Simulation summary

MS2 gives Al3P2As (Imm2) a calculated largest spacing between adjacent energy levels near the Fermi level of 1.839 eV and a calculated E_LUMO − E_HOMO of 1.839 eV.

GGA-PBEsol predicts that NbCuCs2Se4 (Fddd, #70) has an E_f of -0.97 eV/atom.

SevenNet-l3i5 (machine-learned potential) gives the Mo6C5(110) surface (C2/m, #12) (8.8 Å film) a surface energy σ of 2.20 J m-2.

DFT-LDA predicts that PbTaSeS (P31m, #157) has a mixing enthalpy with respect to P-6m2 TaPbSe2 and P-6m2 TaPbS2 of -1.294 meV atom⁻¹.

GGA-PBE gives Al4CuPt (P4/mmm, #123) a D(E) averaged from about 0.2 eV below to about 0.2 eV above EF of 0.344 states/eV per atom, a G_VRH of 42.46 GPa, an E_Hill of 112.7 GPa, an elastic stiffness coefficient c11 of 166.7 GPa, an elastic stiffness coefficient c12 of 69.30 GPa and an elastic stiffness coefficient c13 of 85.75 GPa.

DFT-LDA gives InLiO2 (R-3m, #166) (remark: doubtful) an orientationally averaged effective hole mass (harmonic average) of 1.071 m₀.

PBE+D3(BJ) gives Br_S (site 3 of 3) in SnHf2S6 (P-3m1, #164) (1 in 24) (remark: doubtful) a M_tot per cell of 0.188 μ_B and a largest local spin magnetic moment μ_spin of 0.027 μ_B.

PBE0 gives Mn3Na2O7 (P-1, #2) a calculated largest spacing between adjacent energy levels near the Fermi level of 4.189 eV, a calculated E_LUMO − E_HOMO of 4.189 eV and a largest local spin magnetic moment μ_spin of 2.962 μ_B.

GGA-PBEsol predicts that O_N (next to 2 In, 2 Sc and 2 Y) in InSc2YN4 (Pmmm, #47) (1 in 16) has a unit cell dimension a of 3.268 Å, a unit-cell parameter b of 4.663 Å, a lattice constant c of 6.458 Å, an average of the 6 shortest interatomic distances from the doping site of 2.356 Å and a relative variation of the volume per atom of -0.296 %.

r²SCAN predicts that the ordered In0.25Ga0.25Al0.5N(100) surface (I-4, #82) (4.5 Å film) has an EA of 3.45 eV.

GGA-PBE predicts that the (010) surface of Ni2SiGe (Pmc21) (17.0 Å film) has a surface energy σ of 1.94 J m-2.

GGA-PBEsol predicts that the (110) surface of Cr3Te4 (C2/m) (11.2 Å film) has a surface energy σ of 0.64 J m-2.